BEEF-vdW on rev-vdW-DF2 geometries predicts that an ordered monolayer of the phosphonic acid C11H23O3P (R-PO(OH)2 → RPO3H* + ½ H2, R = undec-10-enyl) on bare Pt(111) (3.75 molecules per nm², 1 per cell) (remark: this kind of calculation missed its lab check; such changes were mostly too negative) has a coating-induced work function change of -1.43 eV.
optB88-vdW//rev-vdW-DF2 gives the reaction HCOOH* + Cl* → HCOO* + HCl* on Ru(0001) precovered with 5.9 Cl per nm² (1.02 nm² cell) (remark: the same calculation in rev-vdW-DF2 missed its lab check on clean surfaces' barriers; the saddle is mainly another motion than the bond's breaking) an Ea relative to separately adsorbed reactants of 0.87 eV, an activation barrier for the back reaction starting from separately adsorbed products of 0.59 eV and a change in transition-state energy from the clean surface, with both energies relative to the gas of 0.44 eV.
PBE0-D3(BJ) on r²SCAN+rVV10 geometries predicts that the reaction Ge-Ge + HF → Ge-F + H-Ge of one molecule with one Ge-Ge bond in amorphous GeSe (at one 2.5 Å bond picked for a low product, with the attacked Ge bonded to 3 Se and 1 Ge, and the leaving Ge to 4 Ge at angles of 82°, 107° and 112° to the bond) (remark: a learned potential made the glass) has a theoretical band gap at Γ of the host cell before the molecule is added of 1.97 eV, a theoretical Γ-point electronic gap of the cell in the initial state (molecule in place, not yet reacted) of 2.00 eV, a theoretical E_LUMO − E_HOMO at Γ for the TS cell of 2.11 eV and a theoretical zone-centre energy gap of the cell at the product geometry of 2.15 eV.
r²SCAN+rVV10 gives w-ZnO:Cd with Cd at 8.33% of cation sites ((0001)-oriented film at -1% biaxial strain, single Zn44Cd4O48 special quasirandom structure, monodomain) (remark: this method missed its lab check) an effective piezoelectric coefficient d33,f of a clamped film along the film normal of 5.39 pm/V.
a collision-limit estimate on CCSD(T)//PBE0-D3(BJ) with Lindemann falloff predicts that the gas-phase reaction NiCp(NO) → Ni(NO) + Cp (remark: not checked against measurements; the program warned about an electronic state; a large T1 diagnostic) has a log10 of the upper limit to the rate constant in s⁻¹ at 300 °C in 100 Pa of N2 of -24.4.
r²SCAN gives substitutional Cd on the In site next to substitutional O on the P site in ZB InP (ground-state configuration in each charge state) a lowest principal value of the force dipole tensor at defect charge q = 0 (positive when it dilates the crystal) of -8.2 eV, a median of the three elastic dipole tensor eigenvalues for the defect with charge 0 (positive when the crystal tends to expand) of -8.2 eV and a largest principal value of the elastic dipole tensor in charge state 0 (positive for lattice expansion) of -4.0 eV.
HSE06 gives substitutional Al on the Ti site next to substitutional Y on the Ti site in anatase TiO2 in I41/amd (ground-state configuration in each charge state) (remark: not checked against measurements) a ΔEf (q = 0) at a hydrostatic volume change ΔV/V0 = -1.5% of 282 meV, a ΔEf (q = 0) at a hydrostatic volume change ΔV/V0 = +1.5% of -294 meV, a strain-induced shift in formation energy under -2% in-plane biaxial strain on (001), charge state q = 0 of 5 meV, an E_form(ε = -1%) − E_form(ε = 0), uniaxial σ ∥ [100], q = 0, lowest-energy orientation of -36 meV and an E_form(ε = +1%) − E_form(ε = 0), uniaxial σ ∥ [100], q = 0, lowest-energy orientation of -43 meV.
HSE06 on r²SCAN geometries gives an O atom (bonded to 3 Ga; 3.29 Å from the defect) at an O vacancy (charge +2; the missing O was bonded to 3 Ga; nearest metals Ga at 1.6 Å, Ga at 2.1 Å, Ga at 2.2 Å, Ga at 3.1 Å and Ga at 3.3 Å) in Ga2O3 (amorphous) (remark: such values missed their lab check; a learned potential made the glass; includes a lasting rearrangement of the glass) a NQCC C_Q for ¹⁷O of 3.75 MHz.
r²SCAN+rVV10 gives the reaction O-H* + O-Zr(NMe2)3* → (O)2Zr(NMe2)2* + HNMe2 (later ligand exchange; following O-H* + Zr(NMe2)4 → O-Zr(NMe2)3* + HNMe2; the grafted Zr is bonded to one O and one OH of the surface) on α-cristobalite SiO2(101) slab with 4.9 single Si–OH groups per square nanometer of surface (computational cell spanning 1.63 nm^2) (remark: this method missed its lab check on barriers; the starting surface has a lower form) an activation energy Ea of 0.02 eV, a reverse barrier height measured from the adsorbed product state of 1.16 eV and an overall energy barrier including desorption (largest rise from any state to a subsequent one) of 0.96 eV.
LAK on r²SCAN geometries predicts that an O atom (bonded to 3 Ga; 3.71 Å from the defect) at an O vacancy holding one H (charge -1; as H on metal; the missing O was bonded to 1 In, 2 Ga and 1 Zn; nearest metals Zn at 2.1 Å, In at 2.2 Å, Ga at 2.2 Å, Ga at 2.8 Å and Zn at 3.1 Å) in amorphous In-Ga-Zn oxide (In:Ga:Zn = 1:4:1) (remark: such values missed their lab check; a learned potential made the glass; it may ionize in a larger cell; metals trap two of the electrons, and in HSE06 such forms are almost never as stable as charge +1) has a NQCC C_Q for ¹⁷O of 2.39 MHz.
ωB97M-V/SMD//B3LYP-D4 gives the aqueous reaction of HF with B(OH)2-OSi(OH)3 (a model cluster for borosilicate glass) that breaks the B–O bond (no extra explicit H2O, [etchant] = 1 M, associative mechanism) (remark: this method missed its lab check) an electronic energy of the pre-reaction complex with respect to the separated reactants of -31.2 kJ/mol, an electronic energy of the first transition state (B–F bond formation with hydrogen transfer) with respect to the isolated reactants of 33.1 kJ/mol, a ΔE_elec of the first intermediate (adduct) vs. separated reactants of 31.0 kJ/mol, an electronic energy of the hydrogen-transfer transition state (TS2) referenced to the infinitely separated reactants of 39.8 kJ/mol, an Eel(INT2, adduct) − Eel(separated reactants) of -40.0 kJ/mol and a third-transition-state electronic energy ΔE measured from the isolated reactants (B–O bond scission accompanied by H transfer) of 70.1 kJ/mol.
r²SCAN predicts that substitutional Ca on the Ge site in argutite (GeO2) has a shortest Ca–O separation, defect charge -1 of 2.09 Å, an off-center displacement of Ca (charge state -1) of 0.08 Å, a shortest Ca–O separation, defect charge -2 of 2.10 Å and an off-center displacement of Ca (charge state -2) of 0.01 Å.
RPBE-D3//r²SCAN+rVV10 gives NF3 adsorbed on Si(110)-(1×1)-H with monolayer H termination of the top Si atoms (coverage 0.80 per nm², reacted: split into NHF2 (with H from the surface, unbound) and F (on Si), 1 F-N bond opened) (remark: not checked against measurements; other products may be lower) an energy of reactive adsorption from the gas phase, negative for exothermic adsorption of -3.04 eV.
r²SCAN gives an O atom (bonded to 1 In and 3 Zn; 2.96 Å from the defect) at an O vacancy (charge +2; the missing O was bonded to 4 In; nearest metals In at 2.3 Å, In at 2.5 Å, In at 2.7 Å, In at 2.8 Å and Zn at 3.1 Å) in amorphous ternary oxide containing indium and zinc in a mole ratio of 1 to 1 (remark: not checked against measurements; a learned potential made the glass; includes a lasting rearrangement of the glass; without the cell's charged background, about 0.2 eV higher per unit of positive charge; with the core hole its sign may differ) an O 1s XPS binding energy shift (initial-state approximation) referenced to the mean of all O sites in the defect-free film of 0.50 eV and an O 1s binding energy shift without final-state effects, relative to the same atom in the absence of the defect of 0.05 eV.
BEEF-vdW on rescaled rev-vdW-DF2 geometries predicts that inward diffusion of N at the Si-terminated C49-TiSi2(021) surface (axes a < c < b, the most weakly bound atom of an adsorbed layer of 4.9 N atoms/nm² (4 per cell), with the others left on the surface, from its most stable site up to 2.37 Å deep to that 2.37 to 4.73 Å deep) (remark: not checked against measurements; the real surface would probably be partly covered by its own adatoms) has an effective barrier for the overall process, ZPE not included of 2.70 eV.
PBE0-D3(BJ)/SMD//B3LYP-D4 predicts that oxidation by aqueous peracetic acid (PAA) of the Ge–Ge bond in germanium modeled as a GeH2(GeH3)–GeH3 cluster (microsolvated by 3 additional waters, 1 mol/L etchant, concerted oxidation) (remark: this method missed its lab check) has a Gibbs energy of the transition state relative to the separated reactants (2 Ge-O bonds form, Ge-Ge breaks, O-O breaks and H transfer, 25 °C) of 124.6 kJ/mol.
DD-r²SCAN gives As on Al's site in alpha-Al2O3 in R-3c (net spin 0 μB at charge +2 and 1 μB at charge +1) (remark: one charge is never the lowest (negative U)) a transition level ε(2+/+) measured from the VBM of 5.24 eV and a transition level ε(2+/+) measured down from the CBM of 4.91 eV.
r²SCAN on HSE06 geometries gives substitutional C on the N site next to substitutional Si on the B site in BN in F-43m (charge +1, spin 1/2, about C3v symmetry, nucleus: B with 3 N at 1.56 to 1.58 Å and 1 C at 1.57 Å, 1.57 Å from the atom with the most spin, mean of 3 alike) (remark: probably depends on the cell's size) a ¹¹B nuclear quadrupole coupling eQV_zz/h of -1.13 MHz and a Voronoi spin population of the atom of 0.005 electrons.
HSE06 on r²SCAN geometries gives a Zn atom (neighbours O at 1.93, 1.97 and 2.05 Å; H at 1.63 Å; nearest metal Ga at 2.71 Å; 1.63 Å from the defect) at interstitial H (charge -1; as H on metal; nearest metals Zn at 1.6 Å, Ga at 1.9 Å, Ga at 2.9 Å, Ga at 2.9 Å and Ga at 3.0 Å) in amorphous Ga-Zn oxide (Ga:Zn = 2:1) (remark: such values missed their lab check; a learned potential made the glass; usually not the lowest form at this charge) a ⁶⁷Zn NMR quadrupolar coupling parameter C_Q of 26.1 MHz and an asymmetry parameter η of the electric field gradient tensor of 0.84.
PBEsol on r²SCAN geometries gives Na on Al's site in Ti2AlN in P63/mmc (remark: not checked against measurements) a heat of solution of sodium (references: bulk Na and bulk Al) of 3.06 eV.
HISS predicts that a silicon vacancy (V_Si) in the vicinity of the Si(001)-HfO2 interface (1.7 Å into the silicon beneath its HfO2-covered top (001) surface (interface 1), position bonded to 4 Si) (remark: one site in one model; one charge is only metastable; the defect moves or rebonds away from this site; includes a wider rearrangement of the stack; the carrier is trapped on other atoms nearby; the same calculation in HSE06 missed its lab check) has an ε(-1/-2) − E_VBM, Si of 1.69 eV.
PBEsol on HSE06 geometries gives substitutional vanadium on the Y site in cubic Y2O3 (charge -1, spin 3/2, on the Y site with 6 O at a mean 2.28 Å, about S6 symmetry, nucleus: V with 6 O at 2.27 Å, part of the defect and with the most spin) (remark: not checked against measurements) an eQV_zz/h (⁵¹V) of -0.25 MHz.
r²SCAN+rVV10 gives the band of the skeletal bend at N bonded to two C and Si (mixed with the skeletal bend at Si bonded to two C, N and O; one mode per cell) at the reacting site before the step O-H* + O-SiMe2(NMe2)* → (O)2SiMe2* + HNMe2 (earlier: SiMe2(NMe2)2 binds at O-H and loses NMe2 as HNMe2) on amorphous InGaZnO4 with 6.9 OH per nm² (1.2 nm² cell) (remark: such values missed their lab check in r2SCAN+rVV10; one small patch, and a learned potential made the glass) a harmonic normal-mode frequency of 389 1/cm and a ν̃_harm with H replaced by ²H of 342 1/cm.
CCSD(T)//ωB97X-D3(BJ) gives the gas-phase dissociative electron attachment e⁻ + SiMe3(OtBu) → SiMe3⁻ + OtBu (remark: not checked against measurements) a thermochemical threshold at 0 K of 4.24 eV.